{"formula": "Hf3TaVSi3N", "sg": "P-31m", "case": "(11-21) surface", "xc": "DFT-r2SCAN", "surface energy per unit area [J/m2]": 2.6}